Computed values

## nickel silicide (NiSi) (Pmmn), In on the Si site (In_{Si}), sublattice concentration 1/16
DFT-HSE06 results
electronic density of states near the Fermi level (within about 0.4 eV): 0.195 states/eV per atom

## CaYPd4Al2 (P-6m2)
OFR2 results
electronic density of states near the Fermi level (within about 0.4 eV): 0.497 states/eV per atom

## Y2PtCu4Ga3 intermetallic (P-4m2), Zr on the Y site (Zr_{Y}), sublattice concentration 1/8
vdW-DF2 results
electronic density of states near the Fermi level (within about 0.4 eV): 0.549 states/eV per atom

## niobium nitride (Nb4N5) (I4/m)
LDA (VWN) results
electronic density of states near the Fermi level (within about 0.4 eV): 0.244 states/eV per atom